Simulation summary

Q: What does r²SCAN give for tetragonal Al2NbZn (P4/mmm, tetragonal)?
A: The Fermi-level density of states is 0.37 per eV per atom.

Task: estimate the r²SCAN result for tetragonal LaRhSn5 (P4/mmm, tetragonal).
Answer: Fermi-level density of states 0.55 per eV per atom